Calculated properties

Ag<sub>3</sub>Nb<sub>4</sub>O<sub>12</sub> [Im-3] | r2SCAN | bulk modulus 193 GPa
MgN<sub>2</sub>Ti [R-3m] | r2SCAN | bulk modulus 218 GPa
AuRh<sub>2</sub>S<sub>4</sub> [P2/m] | r2SCAN+rVV10 | bulk modulus 72 GPa
Ag<sub>3</sub>Mg [I4/mmm] | r2SCAN | bulk modulus 88 GPa
AuBi<sub>3</sub>Ni [P6<sub>3</sub>mc] | r2SCAN+rVV10 | bulk modulus 85 GPa
ordered Ba<sub>0.25</sub>Sr<sub>0.75</sub>Te<sub>0.5</sub>Se<sub>0.5</sub> [P4/nmm] | r2SCAN+rVV10 | bulk modulus 39 GPa
CsNb<sub>16</sub>Si<sub>4</sub>Te<sub>16</sub> [P4/m] | r2SCAN+rVV10 | bulk modulus 27 GPa
Sc3CNCl2 [R3m] | r2SCAN+rVV10 | bulk modulus 64 GPa
AlO<sub>32</sub>W<sub>8</sub>Y<sub>7</sub> [Fmm2] | r2SCAN+U | bulk modulus 156 GPa
Ca<sub>2</sub>Sn [Pnma] | r2SCAN | bulk modulus 33 GPa
Ga<sub>2</sub>N<sub>4</sub>SnZn [I-42m] | r2SCAN | bulk modulus 173 GPa
Gd<sub>3</sub>N<sub>11</sub>Si<sub>6</sub> [P4bm] | r2SCAN | bulk modulus 156 GPa
C<sub>4</sub>Hf<sub>3</sub>Nb [Pm-3m] | r2SCAN | bulk modulus 263 GPa
C<sub>4</sub>IrYb<sub>3</sub> [C2/m] | r2SCAN+rVV10 | bulk modulus 94 GPa
AgAl2AsS2 [Cmc21] | r2SCAN | bulk modulus 69 GPa
LiSnP [P63mc] | r2SCAN+rVV10 | bulk modulus 33 GPa
B<sub>6</sub>Ba<sub>2</sub>O<sub>12</sub>Pb [R-3] | r2SCAN | bulk modulus 50 GPa
Mg<sub>7</sub>Mo<sub>16</sub>NiO<sub>32</sub> [Cmm2] | r2SCAN+U | bulk modulus 158 GPa
CuPd<sub>2</sub>Ta [I4/mmm] | r2SCAN | bulk modulus 219 GPa
Ru<sub>2</sub>SnZn [Fm-3m] | PBEsol | bulk modulus 208 GPa
Co<sub>2</sub>Ge<sub>2</sub>Sm [I4/mmm] | r2SCAN | bulk modulus 118 GPa
AcI<sub>3</sub> [P6<sub>3</sub>/m] | r2SCAN+rVV10 | bulk modulus 25 GPa
GeNi<sub>4</sub>O<sub>6</sub> [C2/m] | r2SCAN+U | bulk modulus 177 GPa
Bi<sub>6</sub>C<sub>14</sub>Cs<sub>2</sub>Pb [P1] | r2SCAN+rVV10 | bulk modulus 49 GPa
Eu<sub>6</sub>O<sub>12</sub>Te [R-3] | r2SCAN | bulk modulus 139 GPa
CoNi<sub>3</sub>O<sub>6</sub> [R3] | r2SCAN | bulk modulus 235 GPa
Pd<sub>2</sub>PtTi<sub>2</sub> [Cmcm] | r2SCAN | bulk modulus 186 GPa
Co<sub>20</sub>CsGe<sub>6</sub> [P-3m1] | r2SCAN | bulk modulus 124 GPa
Hg<sub>3</sub>N<sub>4</sub>Ti<sub>6</sub> [R-3m] | PBEsol | bulk modulus 168 GPa
Ti3Tc2Cd [P4/mmm] | r2SCAN | bulk modulus 151 GPa
Ba<sub>16</sub>F<sub>48</sub>MoV<sub>7</sub> [P-1] | r2SCAN+U | bulk modulus 38 GPa
MgO<sub>10</sub>Ti<sub>5</sub> [P2<sub>1</sub>/m] | r2SCAN | bulk modulus 185 GPa